First-principles data

Calculations on Cs4SnGeBr12 (R-3m, No. 166) (shear strain of +2.25% between the [1-100] and [0001] directions) with GGA-PBEsol yield a mean electron mass of 0.37 m_e.
With PET-OMAD-S (machine-learned potential), we obtain for Ga3InP3Sb (Pmm2) a lowest optical phonon at the zone centre (negative if imaginary) of 48.62 cm⁻¹.